## O interstitial (O_i) near the interface, m-HfO$_{2}$(001) on a-SiO$_{2}$, 6.3 Å into the monoclinic HfO2 from interface 1, bonded to 3 Hf + 1 O at charge +2, bonded to 3 Hf at charge -2
r²SCAN results
remark: one site in one model; a metastable level in HSE06; the defect moves or rebonds away from this site; its depth differs with its charge; the same calculation in HSE06 missed its lab check
ε(-1/-2) − E$_{VBM}$ (monoclinic HfO$_{2}$): 1.27 eV